Relaxed structures from a DFT study of Mo on Si's site at the Si core of the Frank partial of vacancy type in SiC (P63mc)

They can include metastable forms and reference structures, such as a clean host or a free molecule. Learned potentials proposed many of the starting structures, and made any amorphous part.

The defect in the perfect supercell (C384MoSi383, charge -2), relaxed in r2SCAN:
768
Lattice="15.992 -20.1532 0 15.992 20.1532 0 0 0 12.3107" pbc="T T T"
C 15.991 -18.305 -0.001
Si 17.735 -17.679 0
C 17.773 -15.749 0
Si 15.991 -15.138 0
C 10.66 -13.227 0
C 15.992 -13.233 0
C 21.325 -13.225 0
Si 14.217 -12.604 0
Si 19.544 -12.6 0
C 8.884 -10.701 0
C 14.215 -10.703 0
C 19.546 -10.702 0
Si 10.662 -10.079 0
Si 15.992 -10.082 0
Si 21.322 -10.079 0
C 10.662 -8.189 0
C 15.992 -8.19 0
C 21.322 -8.189 0
Si 7.107 -7.556 0
Si 12.439 -7.559 0
Si 17.769 -7.56 0
Si 23.1 -7.557 0
C 7.111 -5.664 0
C 12.44 -5.664 0
C 17.769 -5.664 0
C 23.098 -5.663 0
Si 5.33 -5.035 0
Si 10.662 -5.04 0
Si 15.992 -5.041 0
Si 21.323 -5.04 0
Si 26.657 -5.033 0
C 10.665 -3.151 0
C 15.992 -3.151 0
C 21.32 -3.151 0
C 5.334 -3.15 0
C 26.649 -3.147 0
Si 3.541 -2.515 0
Si 8.886 -2.52 0
Si 14.216 -2.52 0
Si 19.545 -2.52 0
Si 24.877 -2.517 0
C 29.933 -0.689 0
C 3.557 -0.621 0
C 8.892 -0.625 0
C 14.217 -0.625 0
C 19.542 -0.625 0
C 24.861 -0.624 0
Si 5.328 -0.002 0
Si 10.664 -0.001 0
Si 15.992 -0.001 0
Si 21.32 -0.001 0
Si 26.647 -0.005 0
C 5.337 1.891 0
C 10.665 1.888 0
C 15.992 1.888 0
C 21.319 1.888 0
C 26.647 1.887 0
Si 7.108 2.518 0
Si 12.439 2.519 0
Si 17.769 2.519 0
Si 23.099 2.518 0
Si 28.433 2.514 0
C 7.112 4.415 0
C 12.44 4.414 0
C 17.769 4.414 0
C 23.098 4.414 0
C 28.427 4.415 0
Si 5.331 5.037 0
Si 10.662 5.038 0
Si 15.992 5.039 0
Si 21.323 5.038 0
Si 26.657 5.034 0
C 10.662 6.926 0
C 15.992 6.926 0
C 21.322 6.926 0
Si 8.884 7.558 0
Si 14.215 7.56 0
Si 19.546 7.559 0
Si 24.878 7.556 0
C 8.885 9.452 0
C 14.215 9.452 0
C 19.546 9.452 0
Si 10.662 10.078 0
Si 15.992 10.081 0
Si 21.323 10.077 0
C 10.661 11.964 0
C 15.992 11.965 0
C 21.324 11.961 0
Si 12.439 12.6 0
Si 17.765 12.608 0
C 12.436 14.488 0
C 17.766 14.498 0
Si 15.991 15.169 0
C 15.992 17.056 0
Si 14.169 17.656 0
Si 15.119 -17.677 1.509
C 15.1 -15.748 1.542
Si 13.333 -15.126 1.539
Si 18.653 -15.127 1.533
C 13.326 -13.228 1.539
C 18.659 -13.229 1.539
Si 11.552 -12.599 1.538
Si 16.88 -12.604 1.537
C 11.55 -10.702 1.539
C 16.881 -10.703 1.538
C 22.212 -10.701 1.539
Si 7.996 -10.077 1.539
Si 13.327 -10.081 1.538
Si 18.657 -10.081 1.538
C 7.997 -8.189 1.539
C 13.327 -8.19 1.538
C 18.657 -8.19 1.539
C 23.988 -8.189 1.539
Si 9.773 -7.558 1.539
Si 15.104 -7.56 1.538
Si 20.434 -7.559 1.539
Si 25.766 -7.555 1.539
C 9.775 -5.663 1.539
C 15.104 -5.664 1.539
C 20.433 -5.664 1.539
C 25.763 -5.663 1.539
Si 7.996 -5.038 1.539
Si 13.328 -5.041 1.539
Si 18.658 -5.041 1.539
Si 23.989 -5.038 1.539
C 2.686 -3.167 1.541
C 8.002 -3.151 1.539
C 13.329 -3.151 1.539
C 18.656 -3.151 1.539
C 23.983 -3.15 1.539
Si 6.219 -2.52 1.538
Si 11.551 -2.52 1.539
Si 16.881 -2.52 1.538
Si 22.21 -2.52 1.539
Si 27.54 -2.515 1.544
C 6.229 -0.624 1.539
C 11.554 -0.625 1.538
C 16.879 -0.625 1.538
C 22.203 -0.625 1.539
Si 7.999 -0.002 1.538
Si 13.328 -0.001 1.538
Si 18.656 -0.001 1.538
Si 23.982 -0.002 1.54
Si 29.272 0.012 1.544
C 2.677 1.897 1.543
C 8.002 1.889 1.539
C 13.329 1.888 1.539
C 18.656 1.888 1.539
C 23.983 1.888 1.54
C 29.306 1.898 1.545
Si 4.442 2.521 1.538
Si 9.774 2.519 1.539
Si 15.104 2.519 1.539
Si 20.434 2.519 1.539
Si 25.765 2.516 1.539
C 4.448 4.418 1.539
C 9.776 4.414 1.539
C 15.104 4.414 1.539
C 20.433 4.414 1.539
C 25.762 4.414 1.539
Si 7.996 5.037 1.539
Si 13.327 5.039 1.539
Si 18.658 5.039 1.539
Si 23.989 5.036 1.539
C 7.997 6.927 1.539
C 13.327 6.926 1.539
C 18.657 6.926 1.539
C 23.987 6.926 1.539
Si 6.218 7.556 1.539
Si 11.55 7.559 1.539
Si 16.88 7.56 1.538
Si 22.212 7.557 1.539
C 11.55 9.452 1.539
C 16.88 9.452 1.538
C 22.211 9.451 1.539
Si 7.996 10.076 1.539
Si 13.328 10.08 1.539
Si 18.657 10.08 1.538
C 13.327 11.965 1.539
C 18.657 11.965 1.538
Si 15.105 12.608 1.536
Si 20.435 12.597 1.538
C 15.104 14.498 1.535
C 20.44 14.484 1.539
Si 13.324 15.117 1.543
Si 18.661 15.117 1.538
C 29.304 -3.168 1.552
C 27.491 -0.624 1.564
Si 2.693 0.012 1.57
Si 16.902 17.653 1.577
C 1.024 -0.69 1.763
C 15.99 -18.255 3.086
Si 17.766 -17.64 3.074
C 17.769 -15.739 3.078
Si 15.987 -15.126 3.071
C 10.659 -13.225 3.078
C 15.992 -13.228 3.077
C 21.324 -13.226 3.078
Si 14.216 -12.6 3.076
Si 19.544 -12.6 3.076
C 8.884 -10.701 3.078
C 14.215 -10.702 3.077
C 19.546 -10.702 3.078
Si 10.662 -10.079 3.077
Si 15.992 -10.082 3.077
Si 21.322 -10.079 3.078
C 10.662 -8.189 3.077
C 15.992 -8.19 3.077
C 21.322 -8.19 3.078
Si 7.107 -7.557 3.078
Si 12.439 -7.559 3.077
Si 17.769 -7.56 3.077
Si 23.099 -7.558 3.078
C 7.111 -5.664 3.078
C 12.44 -5.664 3.078
C 17.769 -5.664 3.078
C 23.097 -5.664 3.078
Si 5.331 -5.036 3.076
Si 10.662 -5.04 3.078
Si 15.993 -5.041 3.077
Si 21.323 -5.04 3.078
Si 26.654 -5.037 3.08
C 5.341 -3.152 3.08
C 10.666 -3.151 3.078
C 15.992 -3.151 3.077
C 21.319 -3.151 3.078
C 26.644 -3.153 3.082
Si 3.559 -2.514 3.075
Si 8.887 -2.519 3.077
Si 14.216 -2.52 3.077
Si 19.545 -2.52 3.078
Si 24.874 -2.519 3.081
C 3.602 -0.624 3.1
C 8.893 -0.624 3.077
C 14.217 -0.625 3.077
C 19.541 -0.625 3.078
C 24.854 -0.624 3.086
C 30.206 -0.62 3.073
Si 0.016 0.013 3.109
Si 5.351 -0.001 3.088
Si 10.665 -0.001 3.077
Si 15.992 -0.001 3.077
Si 21.319 -0.001 3.078
Si 26.632 0 3.088
C 5.341 1.891 3.079
C 10.666 1.888 3.078
C 15.992 1.888 3.077
C 21.319 1.888 3.078
C 26.644 1.892 3.082
Si 7.11 2.519 3.078
Si 12.44 2.519 3.077
Si 17.769 2.519 3.077
Si 23.098 2.519 3.078
Si 28.43 2.521 3.077
C 7.112 4.415 3.078
C 12.441 4.414 3.078
C 17.769 4.414 3.077
C 23.097 4.414 3.078
C 28.425 4.419 3.081
Si 5.33 5.036 3.077
Si 10.662 5.038 3.078
Si 15.993 5.039 3.077
Si 21.323 5.038 3.077
Si 26.654 5.037 3.078
C 10.662 6.926 3.077
C 15.992 6.926 3.077
C 21.321 6.926 3.078
Si 8.884 7.557 3.078
Si 14.215 7.559 3.077
Si 19.546 7.559 3.077
Si 24.877 7.557 3.077
C 8.884 9.451 3.078
C 14.215 9.451 3.077
C 19.545 9.452 3.077
Si 10.661 10.077 3.077
Si 15.992 10.08 3.077
Si 21.322 10.078 3.078
C 10.66 11.962 3.078
C 15.991 11.965 3.076
C 21.324 11.963 3.078
Si 12.438 12.597 3.079
Si 17.768 12.601 3.077
C 12.434 14.483 3.081
C 17.769 14.488 3.078
Si 15.987 15.117 3.081
C 15.984 16.985 3.092
Si 14.22 17.639 3.065
Si 15.102 -17.631 4.614
C 15.099 -15.733 4.618
Si 13.325 -15.116 4.617
Si 18.654 -15.121 4.614
C 13.325 -13.224 4.617
C 18.658 -13.227 4.617
Si 11.55 -12.597 4.616
Si 16.88 -12.6 4.615
C 11.549 -10.7 4.616
C 16.881 -10.702 4.616
C 22.211 -10.702 4.617
Si 7.996 -10.077 4.616
Si 13.328 -10.08 4.616
Si 18.657 -10.081 4.616
C 7.997 -8.189 4.617
C 13.327 -8.189 4.616
C 18.657 -8.19 4.616
C 23.987 -8.19 4.616
Si 9.773 -7.558 4.616
Si 15.104 -7.56 4.616
Si 20.434 -7.559 4.616
Si 25.765 -7.557 4.617
C 9.776 -5.664 4.617
C 15.105 -5.664 4.616
C 20.433 -5.664 4.616
C 25.761 -5.665 4.617
Si 7.997 -5.038 4.617
Si 13.328 -5.04 4.616
Si 18.657 -5.041 4.616
Si 23.987 -5.039 4.617
C 8.004 -3.151 4.617
C 13.33 -3.151 4.616
C 18.655 -3.151 4.616
C 23.981 -3.152 4.618
C 2.667 -3.146 4.616
C 29.315 -3.149 4.615
Si 6.223 -2.519 4.617
Si 11.553 -2.52 4.616
Si 16.88 -2.52 4.616
Si 22.208 -2.52 4.617
Si 27.542 -2.52 4.616
C 0.889 -0.624 4.649
C 6.242 -0.624 4.623
C 11.556 -0.625 4.615
C 16.878 -0.625 4.616
C 22.2 -0.625 4.619
C 27.533 -0.624 4.618
Si 2.668 -0.006 4.617
Si 8.007 -0.001 4.62
Si 13.329 -0.001 4.616
Si 18.654 -0.001 4.616
Si 23.978 -0.001 4.62
Si 29.319 -0.002 4.612
C 2.668 1.887 4.617
C 8.004 1.889 4.617
C 13.33 1.888 4.616
C 18.655 1.888 4.616
C 23.981 1.89 4.618
C 29.313 1.892 4.618
Si 4.441 2.515 4.615
Si 9.776 2.519 4.617
Si 15.105 2.519 4.616
Si 20.433 2.519 4.616
Si 25.762 2.52 4.617
C 4.444 4.413 4.616
C 9.776 4.414 4.617
C 15.105 4.414 4.616
C 20.432 4.414 4.616
C 25.76 4.416 4.617
Si 7.997 5.037 4.617
Si 13.328 5.038 4.616
Si 18.657 5.039 4.616
Si 23.987 5.038 4.617
C 7.997 6.926 4.617
C 13.327 6.926 4.616
C 18.657 6.926 4.616
C 23.986 6.927 4.616
Si 6.218 7.556 4.617
Si 11.55 7.558 4.616
Si 16.88 7.559 4.616
Si 22.211 7.558 4.617
C 11.55 9.45 4.616
C 16.88 9.452 4.616
C 22.211 9.452 4.617
Si 7.996 10.075 4.616
Si 13.327 10.077 4.617
Si 18.657 10.079 4.616
C 13.325 11.96 4.617
C 18.657 11.964 4.617
Si 15.102 12.597 4.617
Si 20.433 12.6 4.616
C 15.099 14.483 4.618
C 20.435 14.492 4.616
Si 13.326 15.12 4.617
Si 18.654 15.122 4.614
Si 16.873 17.639 4.617
C 15.987 -18.259 6.155
Si 17.766 -17.64 6.155
C 17.768 -15.739 6.155
Si 15.989 -15.118 6.155
C 10.66 -13.225 6.155
C 15.993 -13.225 6.155
C 21.324 -13.228 6.155
Si 14.216 -12.598 6.155
Si 19.544 -12.599 6.155
C 8.884 -10.701 6.155
C 14.215 -10.7 6.155
C 19.546 -10.702 6.155
Si 10.662 -10.078 6.155
Si 15.993 -10.081 6.155
Si 21.322 -10.079 6.155
C 10.662 -8.189 6.155
C 15.992 -8.189 6.155
C 21.322 -8.19 6.155
Si 7.107 -7.556 6.155
Si 12.439 -7.559 6.155
Si 17.769 -7.56 6.155
Si 23.099 -7.558 6.155
C 7.11 -5.663 6.155
C 12.441 -5.664 6.155
C 17.769 -5.664 6.155
C 23.096 -5.665 6.155
Si 5.329 -5.035 6.155
Si 10.663 -5.04 6.155
Si 15.993 -5.041 6.155
Si 21.322 -5.04 6.155
Si 26.653 -5.037 6.155
C 10.668 -3.151 6.155
C 15.992 -3.151 6.155
C 21.317 -3.152 6.155
C 26.647 -3.15 6.155
C 5.336 -3.149 6.155
Si 3.552 -2.515 6.155
Si 8.89 -2.52 6.155
Si 14.216 -2.52 6.155
Si 19.543 -2.52 6.155
Si 24.875 -2.519 6.155
C 3.566 -0.624 6.155
C 8.9 -0.625 6.155
C 14.217 -0.625 6.155
C 19.538 -0.625 6.155
C 24.868 -0.624 6.155
C 30.202 -0.623 6.155
Si 0 0 6.155
Si 5.338 -0.003 6.155
Si 10.669 -0.001 6.155
Si 15.992 -0.001 6.155
Si 21.315 -0.001 6.155
Si 26.652 -0.001 6.155
C 5.337 1.888 6.155
C 10.668 1.888 6.155
C 15.992 1.888 6.155
C 21.317 1.889 6.155
C 26.647 1.89 6.155
Si 7.109 2.518 6.155
Si 12.441 2.519 6.155
Si 17.769 2.519 6.155
Si 23.096 2.52 6.155
Si 28.43 2.518 6.155
C 7.11 4.414 6.155
C 12.441 4.414 6.155
C 17.769 4.414 6.155
C 23.096 4.415 6.155
C 28.425 4.417 6.155
Si 5.329 5.034 6.155
Si 10.663 5.038 6.155
Si 15.993 5.039 6.155
Si 21.322 5.038 6.155
Si 26.653 5.037 6.155
C 10.662 6.926 6.155
C 15.992 6.926 6.155
C 21.321 6.927 6.155
Si 8.884 7.557 6.155
Si 14.215 7.558 6.155
Si 19.545 7.559 6.155
Si 24.877 7.557 6.155
C 14.215 9.45 6.155
C 8.885 9.451 6.155
C 19.545 9.452 6.155
Si 10.662 10.077 6.155
Si 15.992 10.078 6.155
Si 21.322 10.078 6.155
C 10.66 11.963 6.155
C 15.992 11.961 6.155
C 21.323 11.965 6.155
Si 12.438 12.598 6.155
Si 17.768 12.601 6.155
C 12.435 14.489 6.155
C 17.768 14.492 6.155
Si 15.986 15.118 6.155
C 15.988 16.999 6.155
Si 14.213 17.633 6.155
Si 15.102 -17.631 7.696
C 15.099 -15.733 7.692
Si 13.325 -15.116 7.694
Si 18.654 -15.121 7.696
C 13.325 -13.224 7.694
C 18.658 -13.227 7.694
Si 11.55 -12.597 7.694
Si 16.88 -12.6 7.695
C 11.549 -10.7 7.694
C 16.881 -10.702 7.694
C 22.211 -10.702 7.694
Si 7.996 -10.077 7.694
Si 13.328 -10.08 7.694
Si 18.657 -10.081 7.694
C 7.997 -8.189 7.694
C 13.327 -8.189 7.694
C 18.657 -8.19 7.694
C 23.987 -8.19 7.694
Si 9.773 -7.558 7.694
Si 15.104 -7.56 7.694
Si 20.434 -7.559 7.694
Si 25.765 -7.557 7.694
C 9.776 -5.664 7.694
C 15.105 -5.664 7.694
C 20.433 -5.664 7.694
C 25.761 -5.665 7.693
Si 7.997 -5.038 7.694
Si 13.328 -5.04 7.694
Si 18.657 -5.041 7.694
Si 23.987 -5.039 7.693
C 8.004 -3.151 7.693
C 13.33 -3.151 7.694
C 18.655 -3.151 7.694
C 23.981 -3.152 7.692
C 2.667 -3.146 7.695
C 29.315 -3.149 7.696
Si 6.223 -2.519 7.694
Si 11.553 -2.52 7.694
Si 16.88 -2.52 7.694
Si 22.208 -2.52 7.693
Si 27.542 -2.52 7.695
C 0.889 -0.624 7.661
C 6.242 -0.624 7.687
C 11.556 -0.625 7.695
C 16.878 -0.625 7.694
C 22.2 -0.625 7.691
C 27.533 -0.624 7.692
Si 2.668 -0.006 7.694
Si 8.007 -0.001 7.691
Si 13.329 -0.001 7.695
Si 18.654 -0.001 7.694
Si 23.978 -0.001 7.69
Si 29.319 -0.001 7.699
C 2.668 1.887 7.693
C 8.004 1.889 7.693
C 13.33 1.888 7.694
C 18.655 1.888 7.694
C 23.981 1.89 7.692
C 29.313 1.892 7.693
Si 4.441 2.515 7.695
Si 9.776 2.519 7.694
Si 15.105 2.519 7.694
Si 20.433 2.519 7.694
Si 25.762 2.52 7.693
C 4.444 4.413 7.694
C 9.776 4.414 7.694
C 15.105 4.414 7.694
C 20.432 4.414 7.694
C 25.76 4.416 7.693
Si 7.997 5.037 7.694
Si 13.328 5.038 7.694
Si 18.657 5.039 7.694
Si 23.987 5.038 7.694
C 7.997 6.926 7.694
C 13.327 6.926 7.694
C 18.657 6.926 7.694
C 23.986 6.927 7.694
Si 6.218 7.556 7.694
Si 11.55 7.558 7.694
Si 16.88 7.559 7.694
Si 22.211 7.558 7.694
C 11.55 9.45 7.694
C 16.88 9.452 7.695
C 22.211 9.452 7.694
Si 7.996 10.076 7.694
Si 13.327 10.077 7.694
Si 18.657 10.079 7.694
C 13.325 11.96 7.693
C 18.657 11.964 7.694
Si 15.102 12.597 7.693
Si 20.433 12.6 7.694
C 15.099 14.483 7.692
C 20.435 14.492 7.694
Si 13.326 15.12 7.694
Si 18.654 15.122 7.696
Si 16.873 17.639 7.694
C 15.99 -18.254 9.224
Si 17.766 -17.64 9.237
C 17.769 -15.739 9.233
Si 15.987 -15.126 9.239
C 10.659 -13.225 9.233
C 15.992 -13.228 9.233
C 21.324 -13.226 9.232
Si 14.216 -12.6 9.234
Si 19.544 -12.6 9.234
C 8.884 -10.701 9.233
C 14.215 -10.702 9.233
C 19.546 -10.702 9.233
Si 10.662 -10.079 9.233
Si 15.992 -10.082 9.233
Si 21.322 -10.079 9.233
C 10.662 -8.189 9.233
C 15.992 -8.19 9.233
C 21.322 -8.19 9.233
Si 7.107 -7.557 9.233
Si 12.439 -7.559 9.233
Si 17.769 -7.56 9.233
Si 23.099 -7.558 9.233
C 7.111 -5.664 9.232
C 12.44 -5.664 9.233
C 17.769 -5.664 9.233
C 23.097 -5.664 9.233
Si 5.331 -5.036 9.235
Si 10.662 -5.04 9.233
Si 15.993 -5.041 9.233
Si 21.323 -5.04 9.233
Si 26.654 -5.037 9.231
C 5.341 -3.152 9.231
C 10.666 -3.151 9.233
C 15.992 -3.151 9.233
C 21.319 -3.151 9.233
C 26.644 -3.153 9.229
Si 3.559 -2.514 9.236
Si 8.887 -2.519 9.233
Si 14.216 -2.52 9.233
Si 19.545 -2.52 9.233
Si 24.873 -2.519 9.23
C 3.602 -0.624 9.21
C 8.893 -0.624 9.233
C 14.217 -0.625 9.233
C 19.541 -0.625 9.233
C 24.854 -0.624 9.224
C 30.206 -0.62 9.238
Si 0.015 0.013 9.201
Si 5.351 -0.001 9.223
Si 10.665 -0.001 9.233
Si 15.992 -0.001 9.233
Si 21.319 -0.001 9.232
Si 26.632 -0.001 9.223
C 5.341 1.891 9.232
C 10.666 1.888 9.233
C 15.992 1.888 9.233
C 21.319 1.888 9.233
C 26.644 1.892 9.228
Si 7.11 2.519 9.232
Si 12.44 2.519 9.233
Si 17.769 2.519 9.233
Si 23.098 2.519 9.233
Si 28.429 2.521 9.233
C 7.112 4.415 9.232
C 12.441 4.414 9.233
C 17.769 4.414 9.233
C 23.097 4.414 9.233
C 28.425 4.419 9.23
Si 5.33 5.036 9.234
Si 10.662 5.038 9.233
Si 15.993 5.039 9.233
Si 21.323 5.038 9.233
Si 26.654 5.037 9.232
C 10.662 6.926 9.233
C 15.992 6.926 9.233
C 21.321 6.926 9.233
Si 8.884 7.557 9.233
Si 14.215 7.559 9.233
Si 19.546 7.559 9.233
Si 24.877 7.557 9.233
C 8.884 9.451 9.233
C 14.215 9.451 9.233
C 19.545 9.452 9.233
Si 10.661 10.077 9.233
Si 15.992 10.08 9.233
Si 21.322 10.078 9.232
C 10.66 11.962 9.233
C 15.991 11.965 9.234
C 21.324 11.963 9.232
Si 12.438 12.597 9.231
Si 17.768 12.601 9.233
C 12.434 14.483 9.229
C 17.769 14.488 9.233
Si 15.987 15.117 9.23
C 15.984 16.985 9.219
Si 14.22 17.639 9.246
C 1.025 -0.69 10.546
C 27.491 -0.625 10.746
Si 2.695 0.013 10.74
Si 16.902 17.653 10.734
Si 15.119 -17.677 10.802
C 15.1 -15.748 10.769
Si 13.333 -15.126 10.772
Si 18.653 -15.126 10.778
C 13.326 -13.228 10.771
C 18.658 -13.229 10.772
Si 11.552 -12.599 10.772
Si 16.879 -12.604 10.773
C 11.55 -10.702 10.772
C 16.881 -10.703 10.772
C 22.212 -10.701 10.771
Si 7.996 -10.077 10.772
Si 13.327 -10.081 10.772
Si 18.657 -10.081 10.772
C 7.997 -8.189 10.772
C 13.327 -8.19 10.772
C 18.657 -8.19 10.772
C 23.988 -8.189 10.772
Si 9.773 -7.558 10.772
Si 15.104 -7.56 10.772
Si 20.434 -7.559 10.772
Si 25.766 -7.555 10.772
C 9.775 -5.663 10.772
C 15.104 -5.664 10.772
C 20.433 -5.664 10.772
C 25.763 -5.663 10.772
Si 7.996 -5.038 10.772
Si 13.328 -5.041 10.772
Si 18.658 -5.041 10.772
Si 23.989 -5.038 10.771
C 2.686 -3.167 10.77
C 8.002 -3.151 10.771
C 13.329 -3.151 10.772
C 18.656 -3.151 10.772
C 23.984 -3.15 10.771
C 29.304 -3.167 10.758
Si 6.219 -2.52 10.773
Si 11.551 -2.52 10.772
Si 16.881 -2.52 10.772
Si 22.21 -2.52 10.771
Si 27.54 -2.515 10.766
C 6.229 -0.624 10.771
C 11.554 -0.625 10.772
C 16.879 -0.625 10.772
C 22.203 -0.625 10.771
Si 7.999 -0.002 10.772
Si 13.328 -0.001 10.772
Si 18.656 -0.001 10.772
Si 23.983 -0.002 10.77
Si 29.273 0.012 10.767
C 2.678 1.898 10.767
C 8.002 1.889 10.772
C 13.329 1.888 10.772
C 18.656 1.888 10.772
C 23.983 1.888 10.771
C 29.305 1.898 10.766
Si 4.442 2.521 10.772
Si 9.774 2.519 10.772
Si 15.104 2.519 10.772
Si 20.434 2.519 10.772
Si 25.765 2.516 10.771
C 4.448 4.418 10.772
C 9.776 4.414 10.772
C 15.104 4.414 10.772
C 20.433 4.414 10.772
C 25.762 4.414 10.771
Si 7.997 5.037 10.772
Si 13.327 5.038 10.772
Si 18.658 5.039 10.772
Si 23.989 5.036 10.772
C 7.997 6.927 10.772
C 13.327 6.926 10.772
C 18.657 6.926 10.772
C 23.987 6.926 10.772
Si 6.218 7.556 10.772
Si 11.55 7.559 10.772
Si 16.88 7.56 10.772
Si 22.212 7.557 10.772
C 11.55 9.452 10.772
C 16.88 9.452 10.772
C 22.211 9.451 10.771
Si 7.996 10.076 10.772
Si 13.328 10.08 10.771
Si 18.657 10.08 10.772
C 13.327 11.965 10.771
C 18.657 11.965 10.773
Si 15.105 12.607 10.775
Si 20.435 12.597 10.772
C 15.104 14.498 10.775
C 20.44 14.484 10.772
Si 13.324 15.117 10.768
Si 18.661 15.117 10.773
Mo 15.991 19.714 12.308
